Calculated properties

With DFT (r2SCAN), we obtain for MoFe14Si in Cmmm a magnetic moment per atom of 2.15 μB/atom.
With r2SCAN+U, we obtain for Co3 O16 P4 in P2_1/c a magnetic moment per atom of 0.00 μB/atom.
With r2SCAN+U, we obtain for Ti11O18 in P1 a magnetic moment per atom of 0.00 μB/atom.
With DFT (r2SCAN), we obtain for NiPd3 in Cmcm a magnetic moment per atom of 0.49 μB/atom.
With DFT (r2SCAN), we obtain for Fe5 Ti6 Zn1 in Immm a magnetic moment per atom of 0.12 μB/atom.
Calculations on Ge2 O6 V1 Zn1 in P2_1/c with r2SCAN+U yield a magnetic moment per atom of 0.00 μB/atom.
Calculations on Ba1 Li1 Se3 U1 in P2_1/m with r2SCAN+rVV10 yield a magnetic moment per atom of 0.00 μB/atom.
With DFT (r2SCAN), we obtain for Al1 Ir1 Ni1 Ti1 in F-43m a magnetic moment per atom of 0.00 μB/atom.
Calculations on Ga1 In2 Sc8 in Immm with DFT (r2SCAN) yield a magnetic moment per atom of 0.45 μB/atom.
With DFT (r2SCAN), we obtain for Ag2 Ti1 Zn4 in Cmmm a magnetic moment per atom of 0.15 μB/atom.
With r2SCAN+U, we obtain for Cl2 Cu2 O6 Pb1 Te2 in P2_1 a magnetic moment per atom of 0.00 μB/atom.
With DFT (r2SCAN), we obtain for B2 Fe1 Mg2 Ni5 in P4/mbm a magnetic moment per atom of 0.41 μB/atom.
Calculations on Co3 Gd2 Ge5 in C2/c with DFT (r2SCAN) yield a magnetic moment per atom of 0.00 μB/atom.
With r2SCAN+U, we obtain for Bi2 Fe1 Ga1 O6 in P1 a magnetic moment per atom of 0.00 μB/atom.
Calculations on Ge2 Pt7 V1 in I4/mmm with DFT (r2SCAN) yield a magnetic moment per atom of 0.00 μB/atom.
Calculations on Sc2 Sn1 in P6_3/mmc with DFT (r2SCAN) yield a magnetic moment per atom of 0.59 μB/atom.
With r2SCAN+U, we obtain for FeSnF4 in C2/c a magnetic moment per atom of 0.00 μB/atom.
With DFT (r2SCAN), we obtain for La1 Ni1 Pt2 in R-3m a magnetic moment per atom of 0.11 μB/atom.
Calculations on Cr1 O9 P3 in P-6c2 with r2SCAN+U yield a magnetic moment per atom of 0.00 μB/atom.
Calculations on Al3 Sc4 in P6/mmm with DFT (r2SCAN) yield a magnetic moment per atom of 0.10 μB/atom.
Calculations on Na2 Np1 O6 V1 in C2/m with DFT (r2SCAN) yield a magnetic moment per atom of 0.00 μB/atom.
With DFT (r2SCAN), we obtain for Fe6 Pt1 Rh5 in P2/m a magnetic moment per atom of 2.14 μB/atom.
Calculations on MnFe2Pd6 in C2/m with DFT (r2SCAN) yield a magnetic moment per atom of 1.40 μB/atom.
Calculations on LaCrRuO6 in P-1 with r2SCAN+U yield a magnetic moment per atom of 0.00 μB/atom.
With r2SCAN+rVV10, we obtain for C7H12ClCuN5O6 in P-1 a magnetic moment per atom of 0.03 μB/atom.
Calculations on Fe1 Rh3 Ru1 in P2_1/m with DFT (r2SCAN) yield a magnetic moment per atom of 0.00 μB/atom.
With r2SCAN+U, we obtain for AcFeTeO6 in P-31c a magnetic moment per atom of 0.00 μB/atom.
With r2SCAN+U, we obtain for RbNi2F6 in Fd-3m a magnetic moment per atom of 0.33 μB/atom.
Calculations on Rb3AcNp2O9 in P-3m1 with DFT (r2SCAN) yield a magnetic moment per atom of 0.00 μB/atom.
With r2SCAN+U, we obtain for Ba2 La1 O6 W1 in P2_1/c a magnetic moment per atom of 0.10 μB/atom.
Calculations on Ag1 K1 Pu1 S2 Se1 in P2_1/m with r2SCAN+rVV10 yield a magnetic moment per atom of 0.67 μB/atom.
Calculations on TlCoNpS3 in Cmcm with DFT (r2SCAN) yield a magnetic moment per atom of 0.00 μB/atom.